crystal, space group, system, theory, result
orthorhombic CoMnCTe, No. 31, "(100) surface, t_film = 7.4 Å", DFT (PBEsol), average nearest-neighbor distance ⟨dNN⟩ 2.012 angstrom; film thickness t from the outermost nuclear positions 7.081 angstrom; minimum distance between any two atoms 1.855 angstrom
orthorhombic GaAlNP, No. 25, "neutral vacant Al site, supercell of 32 atoms", DFT (PBE), maximum host-atom displacement Δr_max 0.643 angstrom
trigonal Ge4CSi3, No. 156, -, DFT (PBE), D(E) averaged from about 0.4 eV below to about 0.4 eV above EF 0.111 states/eV per atom; formation energy referenced to the P3m1 phases of Ge5Si3 and C5Si3 271.4 meV atom⁻¹
HfZrCN, R-3m, "neutral Hf-on-Zr antisite, 32-atom cell", AM05, D(E) averaged from about 0.4 eV below to about 0.4 eV above EF 0.230 states/eV per atom